Calculated properties

## tetragonal SrMnCoP2 in I-4m2, #119
r2SCAN meta-GGA results
formation energy: -0.82 eV/atom

## BaGeS2 in Pm
PET-OMAD-S (machine-learned potential) results
volume: 25.4 Å³/atom

## hexagonal Ca2SrCl6 in P-62m, #189, lattice parameters set to Ca2SrBr6 values
vdW-DF2 results
remark: without LO-TO splitting
highest zone-center phonon: 179 cm-1

## ZrTi2Ni3Si3 in P3m1, +3% biaxial strain in the (0001) plane
LC-ωPBE results
computed band gap: 4.57 eV

## CsClF6 in R-3
vdW-DF3-opt1 results
lowest optical phonon at the zone centre (negative if imaginary): 77.81 cm⁻¹

## monoclinic MgIn2Se2Te2 in C2, #5
MACE-MPA-0 (machine-learned potential) results
bulk modulus: 26 GPa

## PbTi2O5 in Pmmn, at 6 GPa
HSE06 hybrid DFT results
computed smallest direct gap: 3.385 eV

## trigonal Sn3Se4Te2 in P-3m1, #164
HSE06+D3(BJ) results
volume: 26.3 Å³/atom

## monoclinic PbCdSn2Se4 in C2/m, #12, +3% (010) biaxial strain
DSH+SOC results
computed band gap: 0.34 eV

## TaNbMo3 in I4mm
MS1 results
formation energy: -0.16 eV/atom

## trigonal Ni2AuSn2 in P3m1, #156
HSE12 results
bulk modulus: 135 GPa

## Sr2SCl2 in P-3m1
r2SCAN+D3(BJ) results
remark: doubtful
hole mass (harmonic mean over directions): 1.300 m_e